Compound  Space group  Functional  Result
Hf4 Sc1 Se8  R-3m, no. 166  r2SCAN meta-GGA  Hf–Se nearest-neighbor distance 2.66 Å; Sc–Se nearest-neighbor distance 2.69 Å
Al1 Ga1 La1 Pt2  I-4m2, no. 119  r2SCAN meta-GGA  Pt–Al nearest-neighbor distance 2.54 Å; Pt–Ga nearest-neighbor distance 2.54 Å; La–Pt nearest-neighbor distance 3.29 Å
Co3 Cs2 F12 Sr1  C2/m, no. 12  r2SCAN+U  Co–F nearest-neighbor distance 1.85 Å; Sr–F nearest-neighbor distance 2.35 Å; Cs–F nearest-neighbor distance 2.99 Å
O12 Pu2 Rb5  P-1, no. 2  r2SCAN meta-GGA  first-neighbor distance r(O–O) 1.32 Å; Pu–O nearest-neighbor distance 1.86 Å; Rb–O nearest-neighbor distance 2.75 Å
Ba1 O4 Si1 Sr1  P21/m, no. 11  r2SCAN meta-GGA  Si–O nearest-neighbor distance 1.64 Å; Sr–O nearest-neighbor distance 2.49 Å; Ba–O nearest-neighbor distance 2.74 Å
C4H6N2O6  P-1  r2SCAN+rVV10  H–O nearest-neighbor distance 0.97 Å; H–N nearest-neighbor distance 1.03 Å; C–O nearest-neighbor distance 1.21 Å
Fe1 Hf2 Ta1  P4/mmm, no. 123  r2SCAN meta-GGA  Hf–Fe nearest-neighbor distance 2.72 Å; Hf–Ta nearest-neighbor distance 3.02 Å
La1 Ni1 Si3  Cmmm, no. 65  r2SCAN meta-GGA  Ni–Si nearest-neighbor distance 2.30 Å; La–Si nearest-neighbor distance 3.08 Å